DFT results

According to HISS, Cu1 Gd1 O4 Y1 in Cmcm has a calculated Eg of 0.00 eV.